Computed values

We ran HSE06+D3 on ScSb<sub>3</sub>Se<sub>4</sub>Te<sub>2</sub> (space group Cm, monoclinic) (-1% uniaxial strain along [010]) and found that its longest Se bond length in the first coordination shell is 3.279 angstrom.
We ran HSE06 on BaNa<sub>2</sub>GeSSe<sub>3</sub> (space group Cm, monoclinic) (+1% biaxial strain in the (001) plane) and found that its longest Se bond length in the first coordination shell is 2.369 angstrom and its ε<sub>zz</sub> (z normal to the (001) plane) is -0.865 %.
We ran r2SCAN+D3(BJ) on Zr<sub>3</sub>S<sub>3</sub>Se<sub>2</sub>Te (space group Cm, monoclinic) (-4.5% biaxial strain in the (001) plane) and found that its longest Se bond length in the first coordination shell is 2.684 angstrom and its ε<sub>zz</sub> (z normal to the (001) plane) is 2.499 %.
We ran HSE06 on CaMg<sub>5</sub>Se<sub>6</sub> (space group C2/m, monoclinic) (+0.8% biaxial strain in the (100) plane) and found that its longest Se bond length in the first coordination shell is 2.894 angstrom and its ε<sub>zz</sub> (z normal to the (100) plane) is -0.479 %.
When Sb4SSe5 (space group C2/m) (-3.6% biaxial strain in the (001) plane) is calculated with r2SCAN, the longest Se bond length in the first coordination shell is 3.267 angstrom and the ε<sub>zz</sub> (z normal to the (001) plane) is 2.991 %.
When Y<sub>7</sub>Ni<sub>2</sub>TeSe (space group Imm2, orthorhombic) is calculated with r2SCAN, the longest Se bond length in the first coordination shell is 3.196 angstrom.
We ran r2SCAN+D3(BJ) on C<sub>14</sub>N<sub>2</sub>H<sub>6</sub>SeS (space group P1, triclinic) (at 1.5 GPa) and found that its longest Se bond length in the first coordination shell is 1.902 angstrom and its volumetric change is -9.030 %.
When Sr<sub>5</sub>N<sub>2</sub>Se<sub>2</sub> (space group C2/m, monoclinic) (-1.5% biaxial strain in the (001) plane) is calculated with HSE06, the longest Se bond length in the first coordination shell is 3.229 angstrom and the ε<sub>zz</sub> (z normal to the (001) plane) is 1.099 %.
We ran PBEsol on TeSe<sub>3</sub>O (space group P1, triclinic) (-1.5% biaxial strain in the (001) plane) and found that its longest Se bond length in the first coordination shell is 2.766 angstrom and its ε<sub>zz</sub> (z normal to the (001) plane) is 0.871 %.
When ZrTiSe<sub>3</sub>Te (space group Cm, monoclinic) (at 3 GPa) is calculated with r2SCAN+rVV10, the longest Se bond length in the first coordination shell is 2.659 angstrom and the volumetric change is -7.422 %.
We ran HSE06 on Pb6SSeTe4 (space group Cm) (-2% biaxial strain in the (100) plane) and found that its longest Se bond length in the first coordination shell is 3.325 angstrom and its ε<sub>zz</sub> (z normal to the (100) plane) is 0.829 %.
When Nb2SeS (space group Cm) (-1% biaxial strain in the (001) plane) is calculated with r2SCAN, the longest Se bond length in the first coordination shell is 2.694 angstrom and the ε<sub>zz</sub> (z normal to the (001) plane) is 0.825 %.
When SnGe<sub>3</sub>S<sub>2</sub>TeSe (space group Cm, monoclinic) (at 1 GPa) is calculated with PBEsol, the longest Se bond length in the first coordination shell is 2.974 angstrom and the volumetric change is -2.059 %.
When Ag<sub>2</sub>SnSbSe<sub>4</sub> (space group P2/m, monoclinic) (-3.6% biaxial strain in the (001) plane) is calculated with r2SCAN, the longest Se bond length in the first coordination shell is 2.875 angstrom and the ε<sub>zz</sub> (z normal to the (001) plane) is 3.974 %.
When GaSbSe (space group Cm, monoclinic) (at 2 GPa) is calculated with r2SCAN+rVV10, the longest Se bond length in the first coordination shell is 2.469 angstrom and the volumetric change is -6.578 %.
We ran r2SCAN on In<sub>2</sub>Zr<sub>2</sub>Se<sub>3</sub>S<sub>3</sub> (space group Pm, monoclinic) (+3% biaxial strain in the (001) plane) and found that its longest Se bond length in the first coordination shell is 2.843 angstrom and its ε<sub>zz</sub> (z normal to the (001) plane) is -0.362 %.
We ran r2SCAN+rVV10 on V2SSe3 (space group Pmn21) (-1.5% biaxial strain in the (001) plane) and found that its longest Se bond length in the first coordination shell is 2.554 angstrom and its ε<sub>zz</sub> (z normal to the (001) plane) is 1.249 %.
When HfSn<sub>4</sub>S<sub>8</sub>Se<sub>2</sub> (space group C2/m, monoclinic) (-1.5% biaxial strain in the (001) plane) is calculated with r2SCAN+D3(BJ), the longest Se bond length in the first coordination shell is 2.689 angstrom and the ε<sub>zz</sub> (z normal to the (001) plane) is 1.528 %.
When YNbSe<sub>4</sub> (space group C2/c, monoclinic) (+2.25% biaxial strain in the (100) plane) is calculated with r2SCAN, the longest Se bond length in the first coordination shell is 3.023 angstrom and the ε<sub>zz</sub> (z normal to the (100) plane) is -1.777 %.
We ran HSE06 on Co<sub>8</sub>P<sub>8</sub>Te<sub>5</sub>Se<sub>3</sub> (space group P1, triclinic) (-2% biaxial strain in the (001) plane) and found that its longest Se bond length in the first coordination shell is 2.545 angstrom.
When In2AlGaSe6 (space group P1) is calculated with HSE06, the longest Se bond length in the first coordination shell is 2.648 angstrom.
When NbMoWSSe<sub>5</sub> (space group Cm, monoclinic) (+2.4% biaxial strain in the (001) plane) is calculated with r2SCAN+D3(BJ), the longest Se bond length in the first coordination shell is 2.615 angstrom and the ε<sub>zz</sub> (z normal to the (001) plane) is -1.037 %.
We ran r2SCAN on GeSe<sub>2</sub> (space group Fdd2, orthorhombic) and found that its longest Se bond length in the first coordination shell is 2.379 angstrom.
We ran r2SCAN+D3(BJ) on AsSe2 (space group C2/m) (at 4 GPa) and found that its longest Se bond length in the first coordination shell is 2.663 angstrom and its volumetric change is -11.08 %.